Simulation summary

Crystal	Method	Remark	log10 of the reverse rate coefficient in s⁻¹ per surface site at 300 °C, for unit coverages of the reacting species
the reaction RuCl2(CO)3* + Si(CH3)3* → RuCl(CO)3* + SiCl(CH3)3* on Ru(0001)	harmonic transition-state theory on r2SCAN+rVV10//rev-vdW-DF2	the same calculation in rev-vdW-DF2 missed its lab check on barriers; a ligand is bound by another atom than usual; an earlier saddle may be higher	2.4